Computed values

RPBE gives a (10-1)-oriented Hf2Zr2Co2In5 surface (P2/m, #10) a DFT-RPBE adsorption energy E_ads of H of -0.39 eV, a DFT-RPBE adsorption energy E_ads of N of -0.76 eV and a DFT-RPBE ΔΔE_ads(H − N) of 0.36 eV. r²SCAN predicts that Bi4Ta2O11 (P-1, #2) has a magnetic moment per atom of 0.00 μB per atom. band alignment (HSE06, as a correction to r²SCAN+rVV10) predicts that the (111) surface of Cs2NaAsBr6 (Fm-3m) (remark: about 0.4 eV more on a face of like energy) has a HSE06 limiting driving force for water splitting at pH 7 on the most stable surface of 0.38 eV. r²SCAN+U gives Li3Ti2V3O10 (P-1, #2) an enthalpy of formation of -2.72 eV atom⁻¹. the RPA on parting layers (on PBEsol's orbitals, with r²SCAN+rVV10's spacing and relaxation) predicts that orthorhombic GeS (Pnma, #62) has an exfoliation energy in the random phase approximation of 28.3 meV Å⁻². HSE06 gives PbZn3Ni36O40 (P-1) an enthalpy of formation of -1.42 eV atom⁻¹. r²SCAN predicts that a (310)-oriented La3Te4 surface (I-43d, #220) has a specific surface energy of 0.55 J m-2. r²SCAN gives orthorhombic CaZrO3 (Pnma, #62) an ε_static (polaron model input) of 37.6 and a mean longitudinal optical phonon energy ħω_LO of 74 meV. r²SCAN+U gives Cr8O21 (P-1, #2) a K0 of 29 GPa. r²SCAN gives Ta8Ir (R-3, #148) a mass per unit volume of 17.35 g/cm^3, an energy above the convex hull of competing phases of 36 meV per atom, an atomization energy per atom of 8.07 eV atom⁻¹ and a density of states at the Fermi energy of 0.82 per eV per atom. r²SCAN predicts that Ag8Mg3Ga4IrF28 (Pm, #6) has an enthalpy of formation of -2.34 eV atom⁻¹. r²SCAN+rVV10 gives ScRe2O6 (P21/c) a magnetic moment per atom of 0.00 μB per atom. Experimentally, BiVO4 (pucherite, Pbcn) has a density of 6.63 g/cm³ (calculated from unit cell, X-ray). r²SCAN predicts that tetragonal scheelite BiVO4 has a mass per unit volume of 7.06 g/cm^3, an energy above the convex hull of competing phases of -61 meV per atom and an atomization energy per atom of 5.17 eV atom⁻¹. r²SCAN gives a (110)-oriented LaRu2B2 surface (Fddd, #70) a specific surface energy of 1.80 J m-2. r²SCAN gives Bi7InSb8O32 (C2, #5) a mass per unit volume of 7.96 g/cm^3, an energy above the convex hull of competing phases of 31 meV per atom and an atomization energy per atom of 4.18 eV atom⁻¹. r²SCAN+rVV10 gives a (0001)-oriented BiGaO3 surface (R3c, #161) a specific surface energy of 1.25 J m-2. HSE06 predicts that Ra4In6O13 (Iba2, #45) has a calculated VBM–CBM gap of 1.71 eV. r²SCAN+rVV10 gives CsCl2F (R3m, #160) a magnetic moment per atom of 0.00 μB per atom. r²SCAN predicts that Li6MgNi7O16 (P-1, #2) has a K0 of 116 GPa. r²SCAN gives Zr2Co2Ga (P4/mbm, #127) a shear modulus μ of 56 GPa and a modulus of elasticity of 147 GPa. r²SCAN gives TmFe4Ge2 (P42/mnm, #136) (remark: 4f moments left out) a largest local moment of 2.67 μB, a saturation magnetic polarisation Js of 1.10 T, a magnitude of the spin polarization at the Fermi level of 33 % and a ferromagnetic stabilization energy relative to the lowest competing magnetic order of 38 meV per magnetic atom. r²SCAN gives Nb2Ga3 (Fdd2, #43) a shear modulus μ of 80 GPa and a modulus of elasticity of 205 GPa. r²SCAN gives alpha-Ba2ZrF8 a K0 of 56 GPa. r²SCAN predicts that Ba2Mn2Bi2O (P63/mmc, #194) has a magnetic moment per atom of 0.00 μB per atom.